Calculated properties

1. Fe1 K2 O6 Ru1 [R3m], -1.5% strain applied along the [0001] axis: PBEsol+DMFT calculated E_g 0.0 eV
2. Ni1 Pt4 Ru1 Si4 [Amm2], at the lattice parameters of RuPt4NiGe4: LDA calculated E_g 0.0 eV
3. sulfur [C2/m], at 2 gigapascals: HSE06+D3(BJ) calculated E_g 0.8 eV; vs expt.: S (Fddd) at ambient pressure: band gap = 2.6 eV (300 K)
4. Nb1 S3 Te3 Zr2 [P3m1]: LAK calculated E_g 0.0 eV
5. K2 Mo2 O8 Pb1 [R-3m]: HSE06 calculated E_g 4.5 eV
6. C4 Si1 Tl4 [P63mc]: HSE06 calculated E_g 0.0 eV
7. Co5 Ni1 Rh4 [P-6m2], +1% strain applied along the [11-20] axis: PBEsol+DMFT calculated E_g 0.0 eV
8. carbon dioxide [R-3c], at 4 gigapascals: DSH calculated E_g 11.9 eV